First-principles data

amorphous InGaZnO₄ generated with a cooling rate of 3 K/ps, O atom (bonded to 2 In and 1 Ga; 3.09 Å from the defect) at interstitial H (charge +1; as a hydroxyl; nearest metals Zn at 2.6 Å, Ga at 2.6 Å, Zn at 2.7 Å, In at 2.8 Å and In at 3.2 Å); HSE06 on r2SCAN geometries (remark: such values missed their lab check; a learned potential made the glass; includes a lasting rearrangement of the glass); ¹⁷O quadrupole coupling C_Q (eQV_zz/h) 5.03 MHz